Simulation summary

Formula; Space group; System; Functional; Result
ZnAl2S4; Fd-3m; Si on Al's site; r2SCAN with HSE06 band edges; "unpaired electrons (charge +1) 0.00; unpaired electrons (charge 0) 1; unpaired electrons (charge -1) 0.00"
Sb4Se3S3; P21/m; (001) surface, ending in Se over Sb and Se, from the bulk band edges; r2SCAN+rVV10; electron affinity 4.21 eV